First-principles data

[HSE06-D3(BJ)//r2SCAN+rVV10] Ge(111) surface with each topmost Ge atom bonded to one H atom, etch step (*Ge)SiH(OH)2 + HF(g) → *GeH + SiHF(OH)2(g) (HF breaking the last Si-Ge back bond), 1.25 nm² cell (remark: its k-points omit Γ, so the gap may be too wide): E_LUMO − E_vac of the slab (after the step, any gaseous product desorbed) = -3.06 eV
[HSE06-D3(BJ)//r2SCAN+rVV10] α-cristobalite SiO2(101) with 4.9 single silanols per nm², reaction O-Zr(NEtMe)2(OH)* + H2O → O-Zr(NEtMe)(OH)2* + HNEtMe (co-reactant's ligand exchange; following O-H* + Zr(NEtMe)4 → O-Zr(NEtMe)3* + HNEtMe and then O-Zr(NEtMe)3* + H2O → O-Zr(NEtMe)2(OH)* + HNEtMe; the grafted Zr is bonded to one O and one OH of the surface), 1.63 nm² cell: E_LUMO of the reacted slab vs. vacuum (any gas-phase product removed) = -1.09 eV
[HSE06-D3(BJ)//r2SCAN+rVV10] H-terminated 4H-SiC(0001) (one H per surface Si atom), etch step (*C)3Si• + HCl(g) → (*C)3SiCl + H(g) (the dangling bond taking Cl from HCl), 0.98 nm² cell (remark: on the hexagonally stacked one of this polytype's two terraces): E_LUMO − E_vac of the slab (after the step, any gaseous product desorbed) = -3.25 eV
[HSE06-D3(BJ)//r2SCAN+rVV10] otherwise pristine GaP(110) surface, reaction AsH2C(CH3)3(g) + CH3* → AsHC(CH3)3* + CH4(g) (exchange with a surface group; the molecule's H atom bonds to the surface group's C atom, and the rest of the molecule stays on the surface) at a surface Ga atom, a neighbouring P bears H, 1.25 nm² cell (remark: its k-points omit Γ, so the gap may be too wide): E_LUMO of the reacted slab vs. vacuum (any gas-phase product removed) = -3.49 eV